First-principles data

1. TiV$_3$O$_8$ (C2/m), +2.25% [100]/[010] shear strain: PBEsol average DOS within approximately ±0.4 eV of the Fermi level 0.504 states/eV per atom, spin polarization near E$_F$ 78.83 %, maximum site-projected spin moment 0.770 Bohr magnetons, total energy per atom referenced to zero strain 1.946 meV atom⁻¹, shear stress 2.814 GPa
2. WAl4 (Cm), +1% uniaxial strain along [001], other dimensions held: PBEsol (remark: doubtful) average DOS within approximately ±0.4 eV of the Fermi level 0.282 states/eV per atom
3. ordered Ni$_2$Ge$_{0.5}$Si$_{0.5}$ (Pmmn), uniaxial strain ε = +0.8% along [010]: PBE average DOS within approximately ±0.4 eV of the Fermi level 0.546 states/eV per atom, total energy per atom referenced to zero strain 0.593 meV atom⁻¹, uniaxial stress σ (positive in tension) 1.930 GPa
4. HfWN$_2$ (P$\bar{6}$m2), ordered P$\bar{6}$m2 structure with 62% unlike-atom pairs: RPBE average DOS within approximately ±0.4 eV of the Fermi level 0.122 states/eV per atom
5. WMo$_2$N$_3$ (C2/m), +1.8% [100]/[010] shear strain: LDA average DOS within approximately ±0.4 eV of the Fermi level 0.467 states/eV per atom
6. Si2CGe (Cm): PBEsol average DOS within approximately ±0.4 eV of the Fermi level 0.130 states/eV per atom
7. Co$_4$Al$_3$Fe (Im$\bar{3}$m): LDA average DOS within approximately ±0.4 eV of the Fermi level 0.618 states/eV per atom, spin polarization near E$_F$ 3.15 %, maximum site-projected spin moment 2.625 Bohr magnetons
8. La$_3$Ti$_2$AlO$_9$ (P4/mmm): r2SCAN average DOS within approximately ±0.4 eV of the Fermi level 0.321 states/eV per atom
9. Hf2ZrNbO8 (R3m): r²SCAN+D3(BJ)-ATM (remark: doubtful) average DOS within approximately ±0.4 eV of the Fermi level 0.328 states/eV per atom
10. TiMo$_3$Co$_8$ (P$\bar{4}$m2): SCAN average DOS within approximately ±0.4 eV of the Fermi level 1.138 states/eV per atom, spin polarization near E$_F$ -19.60 %, maximum site-projected spin moment 1.571 Bohr magnetons
11. Hf$_3$V$_3$Al$_6$C$_{10}$ (P$\bar{3}$m1): r2SCAN average DOS within approximately ±0.4 eV of the Fermi level 0.208 states/eV per atom
12. Ru$_{11}$Rh (Pmm2): LAK average DOS within approximately ±0.4 eV of the Fermi level 0.845 states/eV per atom
13. Co$_2$Ni$_3$Si$_{10}$ (I4/mmm), P = 6 GPa: PW91 average DOS within approximately ±0.4 eV of the Fermi level 0.165 states/eV per atom
14. ordered W$_{0.5}$Mo$_{0.5}$O$_2$ (P2$_1$/c): LAK (remark: doubtful) average DOS within approximately ±0.4 eV of the Fermi level 0.328 states/eV per atom
15. W2TiVO8 (Immm), +2.4% biaxial strain in the (001) plane, other dimensions held: PBE (remark: not the ground state; doubtful) average DOS within approximately ±0.4 eV of the Fermi level 0.393 states/eV per atom, maximum site-projected spin moment 1.454 Bohr magnetons, total energy per atom referenced to zero strain 22.38 meV atom⁻¹
16. RuCoNiAl$_6$ (P3m1): PBEsol average DOS within approximately ±0.4 eV of the Fermi level 0.515 states/eV per atom